{"formula": "MgHgSe2", "sg": "R3m, #160", "xc": "HSE06", "ε∞": 6.48, "optical refractive index": 2.55, "Δn": 0.115, "normal-incidence reflectivity from ε∞": 0.190, "electronic polarisability [Å³ per formula unit]": 17.0}